Computed values

[r2SCAN] Si solute atom in the Σ7 (321)/[-111] symmetric tilt GB in face-centred cubic Rh, Rh-site substitution, d = 1.4 Å from the GB plane, GB area per solute 0.81 nm² (remark: this method missed its lab check): solute binding energy relative to a substitutional site in bulk Rh, negative if bound = -0.18 eV